formula & space group & functional & result & experiment \\
\hline
NaW2CN2 & P63/mmc & DFT (PBE) & formation enthalpy -0.32 eV atom⁻¹ & - \\
vanadyl molybdate & #129 & DFT (PBE) & formation enthalpy -2.15 eV atom⁻¹ & - \\
YAP (yttrium orthoaluminate) & - & G0W0 with the Bethe-Salpeter equation (from r²SCAN) & calculated optical energy gap from BSE on top of G0W0 7.71 eV; lowest G₀W₀-BSE excitation energy at Q = 0 7.71 eV; calculated exciton binding energy included in the optical gap 0.66 eV & - \\
Tc$_5$Si$_3$ & #140 & r2SCAN meta-GGA & density ρ 8.97 g/cm³; cohesive energy per atom 6.09 eV atom⁻¹; density of states at the Fermi energy 0.82 per eV per atom & Tc5Si3 (phase not stated): density 8.968 g/cm³ (X-ray) \\
Ta$_7$Fe$_3$B$_8$ & #191 & DFT (PBE) & formation enthalpy -0.71 eV atom⁻¹ & - \\
Gd$_2$UO$_4$Se & #166 & r2SCAN meta-GGA & formation enthalpy -3.46 eV atom⁻¹ & - \\
hexagonal CuB9N9I & P-6, hexagonal & DD-r²SCANH with spin-orbit coupling & lowest direct band-to-band transition energy minus band gap in DD-r2SCANH 0.00 eV & - \\
BaNi4Se6 & C2/m & r2SCAN meta-GGA & modulus of rigidity 15 GPa; E-modulus 40 GPa & - \\
Hf4Co7Ge6 & Im-3m & DFT (PBE) & formation enthalpy -0.57 eV atom⁻¹ & - \\
NbZn & P4/mmm & r2SCAN meta-GGA & formation enthalpy -0.12 eV atom⁻¹ & - \\
RuAs & Pnma & r²SCAN+rVV10 & total magnetic moment per atom 0.00 μ_B/atom & - \\
Ca3MgN & P21/m & r2SCAN meta-GGA & atomic volume 26.1 Å³/atom & - \\
cobalt oxyhydroxide & #160 & DFT (PBEsol) & calculated electronic band gap 0.77 eV & - \\
MnRh$_2$Al$_4$ & #166 & r2SCAN meta-GGA & total magnetic moment per atom 0.00 μ_B/atom & - \\
Sb$_6$O$_{13}$ & #8 & r²SCAN+D3 & atomic volume 14.6 Å³/atom & - \\
KSiBO$_4$ & #166 & r²SCAN+rVV10 & atomic volume 12.1 Å³/atom & - \\